Calculations on interstitial vanadium (V, which isn't a vacancy) in diamond cubic Si (space group Fd-3m) (charge 0, spin 5/2, about Td symmetry, nucleus: Si with 4 Si at 2.36 Å, 6.09 Å from the atom with the most spin, mean of 24 alike) with r2SCAN on HSE06 geometries (remark: the ground state is unsure) yield a net spin on the atom (in its Voronoi cell) of 0.010 electrons.
With HSE06, we obtain for the N–As complex (N_i–As_Si) in 4H-SiC (4H polytype, charge +1, spin 1/2, on the quasi-cubic site of Si, about C1 symmetry, nucleus: Si with 1 N at 1.72 Å and 3 C at 1.84 to 1.91 Å, 2.52 Å from the atom with the most spin, mean of 2 alike) a net spin on the atom (in its Voronoi cell) of 0.024 electrons, a net s spin on the atom (in its PAW sphere) of 0.008 electrons, a net p spin on the atom (in its PAW sphere) of 0.011 electrons and a net d spin on the atom (in its PAW sphere) of 0.007 electrons.
Calculations on the F–Al complex (F_O–Al_Hf) in monoclinic HfO2 (space group P21/c) (charge +1, spin 1/2, on the O site with 3 Hf at a mean 2.08 Å, about C1 symmetry, nucleus: Hf with 7 O at 2.02 to 2.28 Å, 2.12 Å from the atom with the most spin) with PBEsol on HSE06 geometries (remark: a lower, rearranged state exists) yield a net spin on the atom (in its Voronoi cell) of -0.009 electrons.